Computed values

1. Ca8MgPt2 (C2/m, No. 12): r2SCAN meta-GGA CIELAB lightness L* 85, CIELAB red-green coordinate a* -3, CIELAB yellow-blue coordinate b* 11, chroma (C*ab) 11
2. K3Ca2PaS6 (C2/m, No. 12): r²SCAN+rVV10 formation enthalpy -2.02 eV/atom
3. CeBr4 (C2/m): r²SCAN+rVV10 formation enthalpy -1.73 eV/atom
4. VFe6Al5 (P2/m, No. 10): HSE06 hybrid DFT calculated band gap 0.00 eV